We ran rigid-ion Morse (force field) on the (001) facet of Ruddlesden-Popper Ba$_{2}$O$_{4}$Sn (film 6.6 angstroms in thickness) and found that its γ$_{surf}$ is 0.62 J m⁻². We ran PET-OMat-S (machine-learned potential) on Fe$_{2}$Ni intermetallic (I4/mmm, no. 139) and found that its average volume per atom is 11.4 A^3/atom.